OFR2 run on BaAgSn (P-6m2, no. 187) finished: formation energy = -0.5 eV per atom
r²SCAN run on LiAgCdSiSe3Te (P1, no. 1) finished: formation energy = -0.6 eV per atom
LDA run on Ra3SrO4 (Cmmm, no. 65) finished: formation energy = -2.7 eV per atom
GGA-PBEsol run on GaBP2 (Pmc21, no. 26) finished: formation energy = -0.3 eV per atom
vdW-DF3-opt1 run on HfZr2Se3Te3 (P31m, no. 157) finished: formation energy = -1.1 eV per atom
LDA run on SnGeSi2O8 (Cmm2, no. 35) finished: formation energy = -2.5 eV per atom
rev-vdW-DF2 run on TaPt2Ni (I4/mmm, no. 139) finished: formation energy = -0.7 eV per atom
MS1 run on Mg6PdIn2 (P-62m, no. 189) finished: formation energy = -0.3 eV per atom
HSE06 run on V2Pt3Pd (Pmm2, no. 25) finished: formation energy = -0.6 eV per atom
r²SCAN+rVV10 run on KMgP (P4/nmm, no. 129) finished: formation energy = -0.8 eV per atom
LDA run on TiSiO4 (Cmmm, no. 65) (remark: doubtful: it includes the strain energy of another functional's geometry) finished: formation energy = -3.2 eV per atom
r²SCAN run on Sc2SeS (P63/mmc, no. 194) finished: formation energy = -2.0 eV per atom
MACE-MPA-0 (machine-learned potential) run on BaMgGe (P4/nmm, no. 129) finished: formation energy = -0.5 eV per atom
PET-OMAD-S+D3(BJ) (machine-learned potential) run on cubic Na3SbSe4 finished: formation energy = -0.7 eV per atom
GGA-PBEsol run on Ta2TiVC4 (Pmm2, no. 25) finished: formation energy = -0.2 eV per atom
LDA run on Mg2Zn2Se3S (C2, no. 5) (remark: doubtful: it includes the strain energy of another functional's geometry) finished: formation energy = -1.0 eV per atom
r²SCAN run on Hg3SSeTe (Cm, no. 8) finished: formation energy = -0.2 eV per atom
HSE06 run on Ti2SSe3 (P-3m1) (remark: doubtful: it includes the strain energy of another functional's geometry) finished: formation energy = -1.3 eV per atom
RPA@r²SCAN run on HgO (P3221) finished: formation energy = -0.4 eV per atom; vs observed: formation enthalpy = -90.18 kJ/mol (trigonal, 298.15 K)
HSE06 run on CdZn3TeSe3 (Pm, no. 6) finished: formation energy = -0.8 eV per atom
HSE06 run on YNbO4 (Cmmm) finished: formation energy = -3.2 eV per atom
r²SCAN+D3(BJ) run on Zr2Pt2S2Te5Se (Cm) finished: formation energy = -0.8 eV per atom
HSE06 run on Zr2Zn2AlIn3 (Fmmm, no. 69) finished: formation energy = -0.4 eV per atom
r²SCAN run on PtPdTe4 (P21/c, no. 14) (remark: doubtful: it includes the strain energy of another functional's geometry) finished: formation energy = -0.3 eV per atom
r²SCAN+rVV10 run on YCo2Ni2Sn (Cmmm, no. 65) finished: formation energy = -0.2 eV per atom
PET-OMat-S (machine-learned potential) run on TaFeAuAl (F-43m, no. 216) (remark: not the ground state) finished: formation energy = -0.1 eV per atom
r²SCAN+rVV10 run on Ca3In3S3I2Cl (Cm, no. 8) finished: formation energy = -1.6 eV per atom
rVV10 run on CoSr2I6 (C2/m, no. 12) finished: formation energy = -1.5 eV per atom
r²SCAN run on NaAuO2 (C2/m, no. 12) finished: formation energy = -0.9 eV per atom
RPA@r²SCAN run on VPt2Ni2 (C2/m) finished: formation energy = -0.3 eV per atom
SCAN run on Al4PAs2Sb (R3m, no. 160) finished: formation energy = -0.5 eV per atom
LDA run on PtMnSe4 (P2/m, no. 10) (remark: not the ground state; doubtful: it relaxed to a cell whose proportions differ from the given one's by over 8%) finished: formation energy = -0.4 eV per atom